DFT results

Compound & Symmetry & System & Functional & Remark & Result \\
\hline
YOI & No. 166 & - & rVV10 & - & V/N 24.0 Å³ per atom \\
Ti4C3N & Pm-3m & - & PBEsol & - & intrinsic resistivity at 300 K 14.8 μΩ cm \\
In5P2As3 & Cm & at 3 GPa & HSE06 & - & softest optical mode frequency at q = 0 (negative if unstable) 50.48 cm⁻¹ \\
MgMnNi4Au2N2 & No. 139 & -3% equibiaxial strain in (100) & r2SCAN & not the ground state & softest optical mode frequency at q = 0 (negative if unstable) 72.32 cm⁻¹ \\